Calculated properties

Within r²SCAN, trigonal B₂Ga₄As₃Sb₃ (P3m1) is found to have an average volume per atom of 22.7 Å³ per atom. Within r²SCAN, hexagonal MgTi₅ (P6̄m2) (under 10 GPa pressure) is found to have an average volume per atom of 16.5 Å³ per atom. IrAlCu6 (P4/mmm) was studied in r²SCAN, where its average volume per atom equals 12.2 Å³ per atom. tetragonal Ag₃BiS₄ (I4̄2m) was studied in MS1, where its average volume per atom equals 25.1 Å³ per atom. RhAsSe (P213) was studied in PET-OMAD-S+D3(BJ) (machine-learned potential), where its average volume per atom equals 16.8 Å³ per atom. Within mBEEF, tetragonal PtNiAl₂ (P4/mmm) is found to have an average volume per atom of 12.8 Å³ per atom. Within PET-MAD-S 1.6 (machine-learned potential), tetragonal MgSc₂Zr (P4/mmm) is found to have an average volume per atom of 24.0 Å³ per atom. Within PET-OMat-S (machine-learned potential), Nb5In (P4/mmm) (+1.2% biaxial strain in the (001) plane) is found to have an average volume per atom of 19.2 Å³ per atom.